Cs3FeBr5 (cesium iron bromide) (I4/mcm) | r2SCAN+U+rVV10 | nearest neighbours (Fe–Br): 2.45 Å | nearest neighbours (Cs–Br): 3.54 Å
intermetallic Ba5Cu (Cm) | r2SCAN | nearest neighbours (Ba–Cu): 3.25 Å | nearest neighbours (Ba–Ba): 4.24 Å
CsCoScF6 (cesium cobalt scandium fluoride) (C2/m) | r2SCAN+U | nearest neighbours (Co–F): 1.99 Å | nearest neighbours (Sc–F): 2.00 Å | nearest neighbours (Cs–F): 3.06 Å
intermetallic ZrTa2Ga4 (I4/mmm) | r2SCAN | nearest neighbours (Ga–Ga): 2.57 Å | nearest neighbours (Ta–Ta): 2.74 Å | nearest neighbours (Zr–Ga): 2.83 Å
Na4PbGe2Se6 (C2) | r2SCAN+rVV10 | nearest neighbours (Ge–Se): 2.36 Å | nearest neighbours (Na–Se): 2.97 Å | nearest neighbours (Pb–Se): 3.09 Å
Sr3SbN (P6_3/mmc) | r2SCAN+rVV10 | nearest neighbours (Sr–N): 2.50 Å | nearest neighbours (Sr–Sb): 3.60 Å
NbNi2TeSe2 (P2_1/m) | r2SCAN+rVV10 | nearest neighbours (Ni–Se): 2.34 Å | nearest neighbours (Nb–Se): 2.49 Å | nearest neighbours (Ni–Te): 2.54 Å
TlHgSbTe3 (Cmc2_1) | r2SCAN+rVV10 | nearest neighbours (Hg–Te): 2.79 Å | nearest neighbours (Sb–Te): 2.93 Å | nearest neighbours (Tl–Te): 3.47 Å
intermetallic CaYAl (P6_3/mmc) | r2SCAN | nearest neighbours (Y–Al): 3.06 Å | nearest neighbours (Ca–Ca): 3.38 Å
KSm2Sb3Se8 (Pnma) | r2SCAN+rVV10 | nearest neighbours (Sb–Se): 2.61 Å | nearest neighbours (Sm–Se): 2.87 Å | nearest neighbours (K–Se): 3.31 Å
CeRhGe (Pnma) | r2SCAN | nearest neighbours (Rh–Ge): 2.51 Å | nearest neighbours (Ce–Rh): 2.99 Å
KMgRuCl6 (potassium magnesium ruthenium chloride) (P312) | r2SCAN+rVV10 | nearest neighbours (Ru–Cl): 2.37 Å | nearest neighbours (Mg–Cl): 2.49 Å | nearest neighbours (K–Cl): 3.08 Å
LaCu3Se3 (lanthanum copper selenide) (R-3) | r2SCAN | nearest neighbours (Cu–Se): 2.43 Å | nearest neighbours (La–Se): 3.00 Å
C10H16Cl2N4O8 (P-1) | r2SCAN+rVV10 | nearest neighbours (H–N): 1.02 Å | nearest neighbours (C–H): 1.08 Å | nearest neighbours (C–N): 1.33 Å | nearest neighbours (O–Cl): 1.45 Å
Mg2VRh3 (P4/mmm) | r2SCAN | nearest neighbours (V–Rh): 2.58 Å | nearest neighbours (Mg–Rh): 2.63 Å
intermetallic NiRhAl2 (Pmma) | r2SCAN | nearest neighbours (Ni–Al): 2.49 Å | nearest neighbours (Rh–Al): 2.54 Å
Rb2TiBr2Cl4 (I4/mmm) | r2SCAN+rVV10 | nearest neighbours (Ti–Cl): 2.34 Å | nearest neighbours (Ti–Br): 2.52 Å | nearest neighbours (Rb–Br): 3.55 Å
Sc3Te (P21/m) | r2SCAN | nearest neighbours (Sc–Te): 2.94 Å
CuPdO3 (copper palladium oxide) (Cmmm) | r2SCAN | nearest neighbours (Cu–O): 1.85 Å | nearest neighbours (Pd–O): 1.99 Å
Sc2AgGa (Fm-3m) | r2SCAN | nearest neighbours (Sc–Ag): 2.93 Å | nearest neighbours (Sc–Ga): 2.93 Å
intermetallic BaPtBi (P-6m2) | r2SCAN+rVV10 | nearest neighbours (Pt–Bi): 2.71 Å | nearest neighbours (Ba–Bi): 3.59 Å | nearest neighbours (Ba–Pt): 3.60 Å
Sr4SbSe2 (Cmcm) | r2SCAN+rVV10 | nearest neighbours (Sr–Se): 3.03 Å | nearest neighbours (Sr–Sb): 3.31 Å
Rb2BaCdP2 (rubidium barium cadmium phosphide) (Pmc2_1) | r2SCAN+rVV10 | nearest neighbours (Cd–P): 2.63 Å | nearest neighbours (Rb–P): 3.29 Å | nearest neighbours (Ba–P): 3.30 Å
Ba2Au2HgH6 (barium gold mercury hydride) (C2/m) | r2SCAN | nearest neighbours (Au–H): 1.66 Å | nearest neighbours (Ba–H): 2.75 Å | nearest neighbours (Hg–H): 2.78 Å